β-phase Si3N4 (0001) surface with areal densities of 6.0 NH2/nm² and 6.0 NH/nm², band of the rock of NH2 bonded to Si (3 modes per cell) at the reacting site before the step N-H* + Ru(EtCp)(dmpd) → N-Ru(EtCp)* + Hdmpd (dmpd = 2,4-dimethylpentadienyl), 1.5 nm² per periodic cell by PBEsol (remark: not checked against measurements; rough, from few k-points) => infrared intensity per cell, sum of the two in-plane polarizations 380 km/mol
α-cristobalite SiO2(101) slab bearing 4.9 single silanols (≡Si-OH) per square nanometer of surface, band of the O-H stretch of weakly hydrogen-bonded OH bonded to Si (one mode per cell) at the reacting site before the step O-MoCl4* + SiH4 → O-MoHCl3* + SiH3Cl (earlier: MoCl5 binds at O-H and loses Cl as HCl), 1.6 nm² per periodic cell by r2SCAN+rVV10 (remark: not checked against measurements) => per-cell infrared absorption intensity for light polarized normal to the surface 150 km/mol
adsorbate-free Ru(0001), band of the umbrella of CH3 bonded to Ga (2 modes per cell) at the reacting site after the step GaMe3 → GaMe2* + Me*, 1.0 nm² per periodic cell by rev-vdW-DF2 (remark: not checked against measurements; the product may have lower forms) => per-cell infrared absorption intensity for light polarized normal to the surface 1.7 km/mol
bare Cu(111), band of the antisymmetric C-H stretch of CH3 bonded to C (the higher in wavenumber of 2 such; one mode per cell) at the reacting site after the step EtSH → SEt* + H* (EtSH dissociates at a bond to H), 0.9 nm² cell by rev-vdW-DF2 (remark: not checked against measurements; the product may have lower forms) => per-cell infrared absorption intensity for light polarized normal to the surface 1.5 km/mol